Computed values

orthorhombic nickel monogermanide (Pnma, No. 62) (under uniaxial strain of -1.5% in the [001] direction) was studied in r²SCAN, where its average DOS within approximately ±0.2 eV of the Fermi level equals 0.256 states/eV per atom, its E_strained − E_unstrained equals 1.326 meV atom⁻¹ and its uniaxial stress (tension positive) equals -2.131 GPa.